First-principles data

Compound  Case  Method  Remark  Ead (negative values indicate attraction to the surface) [eV]
acetylacetone (enol) adsorbed on amorphous SiO2 with 4.1 Si-CH3 per nm²  adsorbed as the whole molecule, 0.69 per square nanometre  HSE06-D3//r2SCAN+rVV10  not checked against measurements; one small patch, and a learned potential made the glass; at best metastable, as a reacted form is lower in r2SCAN+rVV10  -0.70
HI adsorbed on Si(100)-(2×1), with one OH and one H on each dimer, and every OH on the same side of the row  coverage 0.85 per nm², intact  HSE06-D3//r2SCAN+rVV10  not checked against measurements; at best metastable, as a reacted form is lower in r2SCAN+rVV10  -0.39